Simulation summary

KO3Ru in P21/c, no. 14, -0.5% isotropic strain within the (001) plane; r2SCAN+D3(BJ)-ATM; largest local spin magnetic moment μ_spin 0.485 Bohr magnetons